We ran r2SCAN+DMFT at 600 K with a fixed double counting on cubic Fe$_{21}$Al$_{2}$B$_{6}$ (Fm-3m) and found that its change in resistivity ρ on lowering the assumed scattering rate from Γ to Γ/10 is 7 %, its thermoelectric power factor S²σ of the paramagnetic phase at 600 K from DMFT is 0.0 μW/(cm K²) and its paramagnetic DMFT electronic thermal conductivity at 600 K is 15.7 W/(m K).
When 6H-perovskite Ba$_{3}$InRu$_{2}$O$_{9}$ (j: 0.1, double counting: following, bands: r2scan, kelvin: 600) is calculated with r2SCAN+DMFT at 600 K with J = 0.1 eV, the change in resistivity ρ on lowering the assumed scattering rate from Γ to Γ/10 is 30 % and the paramagnetic DMFT electronic thermal conductivity at 600 K is 1.2 W/(m K).
We ran r2SCAN+DMFT at 600 K with a fixed double counting on hexagonal ZrMn$_{2}$ (P6$_{3}$/mmc) and found that its change in resistivity ρ on lowering the assumed scattering rate from Γ to Γ/10 is 10 % and its paramagnetic DMFT electronic thermal conductivity at 600 K is 10.3 W/(m K).
When hexagonal Co$_{3}$Ni (P6$_{3}$/mmc) is calculated with r2SCAN+DMFT at 600 K with a fixed double counting, the change in resistivity ρ on lowering the assumed scattering rate from Γ to Γ/10 is 26 % and the paramagnetic DMFT electronic thermal conductivity at 600 K is 34.5 W/(m K).